Simulation summary

## CrZn2Te3 [Imm2], at 6 GPa
WC results
magnetic moment: 0.67 μB per atom

## C [Fd-3m], -1.5% biaxial strain in the (001) plane, other dimensions held
GFN1-xTB (tight binding) results
hole mass (harmonic mean over directions): 0.413 m_e
energy relative to the unstrained cell: 10.73 meV/atom
mean in-plane stress, positive in tension: -21.21 GPa
lab value: C (diamond, Fd-3m): hole mass 1.1 m_e (single crystal, effective mass from Hall data, natural p-type, Hall measurements)

## InGa5Te6, 2D form, in-plane strain: +1.2%, biaxial
PBE0@PBE results
calculated band gap: 2.70 eV

## MoCSi [I4mm, #107]
PBEsol results
remark: without LO-TO splitting
highest zone-center phonon: 468 cm⁻¹

## Ca2AlVO6 [Fm-3m, #225], under 6 GPa
r2SCAN results
remark: doubtful
calculated band gap: 1.55 eV

## TiCoIr [Imma], on the lattice of WCoIr
vdW-DF-cx results
calculated band gap: 0.00 eV

## ZrSiC2 [P6_3mc, #186]
PBE0 results
calculated smallest direct gap: 2.287 eV

## CaSrHf2O6 [Amm2, #38]
PBE results
volume: 13.6 Å³ per atom